First-principles data

At the HSE06-D3(BJ)//r2SCAN+rVV10 level, the reaction Sr* + 2 F* → Sr vacancy + SrF2(g) at a top Sr atom (originally bonded to 7 F) on SrF2(111) (1.29 nm² cell) (remark: not checked against measurements) shows an energy cost of releasing the etch product from the surface into the gas phase of 6.65 eV.